DFT results

| Crystal | System | Theory | Remark | Quadrupole coupling C_Q of ¹⁷O [MHz] | Field-gradient asymmetry η |
|---|---|---|---|---|---|
| low-density a-InGaZnO4 (ρ = 4.75 g/cm³) | O atom (bonded to 2 In, 1 Ga and 1 Zn; 3.00 Å from the defect) at interstitial H (charge -1; as H on metal; nearest metals Ga at 1.7 Å, Zn at 1.7 Å, Zn at 3.4 Å, In at 3.6 Å and Zn at 3.6 Å) | r2SCAN | such values missed their lab check; a learned potential made the glass; usually not the lowest form at this charge | 2.05 | 0.65 |